Computed values

| compound | symmetry | case | functional | remark | result |
|---|---|---|---|---|---|
| tetragonal Mg₂Hg₂SeTe₃ | P4̄m2 | - | r²SCANh | - | computed band gap 1.37 eV |
| orthorhombic ScSO | Cmce | - | HISS | - | computed band gap 2.06 eV |
| rhombohedral CsScSeTe | R3m | - | MS-B86bl | - | mean electron mass 0.63 m_e |
| Ra2LaPO6 | Fm-3m | - | r²SCAN | - | energy of formation -2.88 eV/atom |
| K4Br2IClF4 | Amm2 | - | SevenNet-l3i5 (machine-learned potential) | - | volume 26.0 Å³/atom |
| rhombohedral Na₂CaPbCl₆ | R3 | - | PET-OMat-S (machine-learned potential) | - | energy of formation -1.96 eV/atom |
| CsAcSeTe | R3m | -1.6% uniaxial strain along [0001] | PET-OMat-S (machine-learned potential) | - | volume 42.7 Å³/atom |
| triclinic ordered Sc₂Te₂.₅S₀.₅ | P1̄ | - | PET-OMAD-S (machine-learned potential) | - | volume 26.7 Å³/atom |
| rhombohedral ordered Cd₀.₇₅Hg₀.₂₅S | R3m | - | DFT-LDA | - | volume 24.2 Å³/atom |
| YRhCoP2 | I-4m2 | - | MS-PBEl | not the ground state | energy of formation -1.03 eV/atom |
| hexagonal TaW₂NbP₄ | P6̄m2 | - | GGA-PBEsol | - | energy of formation -0.79 eV/atom |
| tetragonal CaZr₂Ir₂ | I4/mmm | biaxial ε∥ = +3%, (001) plane | mBEEF | - | volume 22.6 Å³/atom |